compound & system & theory & remark & specific resistance added to the clean boundary's [fΩ m²] & specific resistance [fΩ m²] & mean electron reflection probability [%] & Landauer conductance per area [×10¹⁵ S/m²] \\
\hline
Ru at the Σ3(111)[1-10] symmetric tilt CTB of fcc Rh & on Rh sites, solute coverage 3.2 atoms/nm² & r2SCAN + Landauer transport & this method missed its lab check on pure metals' clean boundaries; the solute hardly binds there; the solute's site lies off the boundary plane; may not be converged & 0.0301 & 0.104 & 18.7 & 1.799 \\
Cl-doped (21-31) twin boundary in hcp Ru & on Ru sites, solute coverage 1.07 atoms/nm² & LAK + Landauer transport & the same calculation in r2SCAN missed its lab check on pure metals' clean boundaries; may not be converged & 0.048 & 0.826 & 55.7 & 0.6737 \\